## KPuI6 (space group R-3)
HSE06 results
calculated minimum direct band gap: 0.54 eV

## Li4Ni5O10 (space group P-1)
HSE06 results
calculated minimum direct band gap: 2.22 eV

## SO2Cl2 (space group Fdd2)
HSE06 results
calculated minimum direct band gap: 5.52 eV
calculated SOC-corrected band gap: 5.52 eV

## K2Hg(NO3)2 (space group C2/m)
HSE06 results
calculated minimum direct band gap: 4.31 eV
calculated SOC-corrected band gap: 4.05 eV
calculated lowest direct bandgap including spin-orbit interaction: 4.30 eV

## TiVO4 (space group C2/m)
GW (G0W0 from r2SCAN) results
calculated minimum direct band gap: 1.66 eV
calculated SOC-corrected band gap: 1.57 eV
VBM splitting between the two spin channels: 2.90 eV
energy separation between the spin-up and spin-down conduction band minima: 0.17 eV
spectral weight of the quasiparticle peak at the VBM: 0.67
quasiparticle weight at the conduction band minimum: 0.69

## ZnIn2Se4 (space group I-4)
r2SCAN+rVV10 results
calculated minimum direct band gap: 1.47 eV
experimental value: smallest direct gap = 1.82 eV (thiogallate, 300 K, optical)

## C16H15ClN2O (space group P-1)
HSE06 results
calculated minimum direct band gap: 2.46 eV
calculated SOC-corrected band gap: 2.45 eV

## CoRh2Se4 (space group C2/m)
HSE06 results
calculated minimum direct band gap: 0.68 eV